Calculated properties

formula, method, remark, d(Al–N) at the transition state for the bond being cleaved [angstrom], "transition-state imaginary-mode wavenumber with immobile slab atoms, sign dropped [cm^-1]", total net Bader charge of the adsorbed species in the TS geometry [e], ZPVE correction to the forward barrier height [eV]
AlH(N(CH₃)₃)* → AlH* + N(CH₃)₃* on the Al-terminated Al₃Ti(110) surface, rev-vdW-DF2, -, 3.10, 33, -0.12, -0.05
dissociation of adsorbed AlH₃(N(CH₃)₃) into adsorbed AlH₃ and adsorbed N(CH₃)₃ on Al/Ir-terminated IrAl(110), rev-vdW-DF2, it probably has a faster way to split, 3.74, 49, 0.89, -0.08
the reaction AlH3(N(CH3)3)* → AlH3* + N(CH3)3* on Al-terminated RuAl(100), rev-vdW-DF2, -, 4.18, 41, -0.68, -0.13
elementary step Al(N(CH₃)₂)(C₂H₅)₂* → N(CH₃)₂* + Al(C₂H₅)₂* on Al₃Ta(110) with Al termination, rev-vdW-DF2, -, 2.96, 176, -1.14, -0.05
the reaction AlH(N(CH3)3)* → AlH* + N(CH3)3* on Al/Ni-terminated NiAl(110), rev-vdW-DF2, -, 3.53, 49, 0.77, -0.06
dissociation of adsorbed AlH₂(N(CH₃)₃) into adsorbed AlH₂ and adsorbed N(CH₃)₃ on Al/Co-terminated CoAl(110), rev-vdW-DF2, -, 3.73, 54, 0.61, -0.05
reaction AlH(N(CH3)2)* → AlH* + N(CH3)2* on Al-terminated θ-CuAl2(001), rev-vdW-DF2, the surface itself rearranges, 3.23, 96, -0.34, -0.06
the reaction Al(N(CH3)2)Cl2* → AlCl2* + N(CH3)2* on Al/Rh-terminated RhAl(110), rev-vdW-DF2, -, 2.76, 166, -0.16, -0.05